Task: estimate the MVS result for Ni2Ag3 in I4/mmm.
Answer: calculated band gap 0.00 eV

Task: estimate the r2SCANh result for ordered Ga0.5Al0.375In0.125As0.75Sb0.25 in #8.
Answer: calculated band gap 1.07 eV

Task: estimate the r2SCAN result for BaLaPd2P2 in #164 (under biaxial strain of -2.4% in the (0001) plane).
Answer: calculated band gap 0.00 eV

Task: estimate the r2SCAN+SOC result for iron(III) iodide in #148.
Answer: calculated band gap 0.21 eV

Task: estimate the HSE06 result for Y2RuZnC in P4/mmm (+2% biaxial strain in the (100) plane, other dimensions held).
Answer: calculated band gap 0.00 eV

Task: estimate the PBEsol result for CsMg3ZnSbAs2 in #25.
Answer: calculated band gap 0.69 eV

Task: estimate the HSE06 result for LuIrSi3 in #107.
Answer: calculated band gap 0.00 eV

In the lab, unstrained LaF3 (P-3c1) shows a band gap of 9.7 eV.
Q: What does HSE06 give for lanthanum fluoride in #194 (+1% strain applied along the [0001] axis)?
A: The calculated band gap is 9.59 eV.

Q: What does PBEsol give for FeAlSi2 in #63 (+3% strain applied along the [001] axis)?
A: The calculated band gap is 0.00 eV.

As measured, Ga2O3 (monoclinic, C2/m) has a band gap of 4.9 eV.
Q: What does HSE06+D3(BJ) give for gallium oxide in #62?
A: The calculated band gap is 3.29 eV.

Q: What does r2SCAN give for LiAl2NbO6 in #146?
A: The calculated band gap is 3.97 eV.

Task: estimate the r2SCAN result for Ti2TaIr in P42/mmc.
Answer: calculated band gap 0.00 eV

Task: estimate the vdW-DF3-opt2 result for Ta5Mo2 in #12.
Answer: calculated band gap 0.00 eV

Q: What does HSE06 give for manganese ditelluride in #12?
A: The calculated band gap is 0.00 eV.

Task: estimate the LDA result for ordered Sr0.5Ba0.5NbO3 in #123.
Answer: calculated band gap 0.00 eV

Task: estimate the optB88-vdW result for ordered GeS0.5Te0.5 in #160 ((0001) biaxial strain, ε∥ = +1.5%, ε⊥ = 0).
Answer: calculated band gap 0.75 eV

Q: What does SCAN0 give for C4H10F4SnS2 in P21/c?
A: The calculated band gap is 6.61 eV.

Q: What does r2SCAN give for CoPtPdNi5 in #123 (+1% axial strain along [110] at fixed cross-section)?
A: The calculated band gap is 0.00 eV.

Q: What does GW (G0W0 from r2SCAN) give for CsLiTeBr4Cl2 in #5 (under 4 GPa pressure)?
A: The calculated band gap is 3.91 eV.

Task: estimate the HSE06+D3 result for C4H12F4O2S2Sn2 in #2.
Answer: calculated band gap 5.15 eV

Q: What does HSE03 give for Hf4SnS9Se in #156?
A: The calculated band gap is 1.04 eV.

Q: What does LC-ωPBE give for Pb3SeTe2 in I4/mmm (at 3 GPa)?
A: The calculated band gap is 4.53 eV.

Task: estimate the HSEsol result for CsRbMgCrH6 in #156 (magnetic moments reversed on every other (10-10) plane).
Answer: calculated band gap 2.01 eV

Q: What does WC give for Zr6In2N in P4/mmm (-1% uniaxial strain along [110])?
A: The calculated band gap is 0.00 eV.